DFT results

With r²SCAN+U+rVV10, we obtain for BaVO₃ (Pm3̄m) a formation energy from the elements of -2.9 eV/atom.